orthorhombic Mo₂Al₃ (Fdd2, orthorhombic) by PET-OMAD-S (machine-learned potential) => Voigt–Reuss–Hill shear modulus 73.46 GPa, modulus of elasticity (Hill average) 190.0 GPa, Poisson's ratio (Hill) 0.293, speed of sound (longitudinal, polycrystalline) 6.406 km s⁻¹, shear sound speed (polycrystalline) 3.464 km s⁻¹, elastic-constant Debye temperature TD 468.8 K
orthorhombic copper germanium selenide, +1% biaxial strain in the (010) plane, other dimensions held by r²SCAN+SOC => density of electronic states g(E) within roughly 0.2 eV on either side of the Fermi level 0.141 states/eV per atom
tetragonal Ti₂Sn (I4/mmm, tetragonal), on the lattice of Hf2Sn by PBEsol+SOC => density of electronic states g(E) within roughly 0.2 eV on either side of the Fermi level 1.316 states/eV per atom
LuAu4Sn (P6/mmm) by LDA (remark: doubtful: it includes the strain energy of another functional's geometry) => heat of formation -0.4 eV per atom
orthorhombic SnGeSi₂O₈ (Immm, orthorhombic) by GGA-PBEsol => conduction-band effective mass 0.30 mₑ
tetragonal ZrMoN (P4/nmm, tetragonal) by PET-OMat-S (machine-learned potential) => mean atomic volume 14 A^3/atom
ScZrRuCo (P4mm) by HSE => heat of formation -0.5 eV per atom
hexagonal YScCS (P6₃mc, hexagonal) by GGA-PBEsol => crystallographic density Dx 4.419 g/cm^3, mean nearest-neighbour (NN) spacing 2.463 Å, length of lattice vector a 3.543 Å, cell parameter along the c axis 12.30 Å, average distance from the S site to its 6 nearest neighbors 2.725 Å
monoclinic Si₂Se₂SO (C2, monoclinic) by HSE (remark: doubtful: it includes the strain energy of another functional's geometry) => Si₂S₃O–Si₂Se₃O mixing energy (C2 endmembers as reference) 2.280 meV/atom
tetragonal Ru₂ZnP (P4/mmm, tetragonal) by SCAN => mean atomic volume 13 A^3/atom
orthorhombic BePb₄S₅ (Immm, orthorhombic) by PET-OMAD-S (machine-learned potential) (remark: without LO-TO splitting) => highest-frequency Γ mode without LO–TO splitting 317 cm⁻¹
tetragonal ScPtCu (I4mm, tetragonal) by HISS => computed Eg 0.0 eV
TiTaSi (I4/mmm) by GGA-PBEsol (remark: doubtful: it relaxed to a cell whose proportions differ from the given one's by over 8%) => density of electronic states g(E) within roughly 0.4 eV on either side of the Fermi level 0.600 states/eV per atom, highest zone-center phonon frequency of the computed cell 386.5 cm⁻¹
Hf2Ta2CN3 (P3m1) by SevenNet-l3i5 (machine-learned potential) (remark: without LO-TO splitting) => highest-frequency Γ mode without LO–TO splitting 755 cm⁻¹
tetragonal Nb₃Pd₂ (I4/mmm, tetragonal), +3% biaxial strain in the (001) plane by r²SCAN => softest optical mode frequency at q = 0 (negative if unstable) 71.18 cm⁻¹
tetragonal Sn₄CdSe₅ (I4/m, tetragonal) by GGA-PBEsol => computed Eg 0.0 eV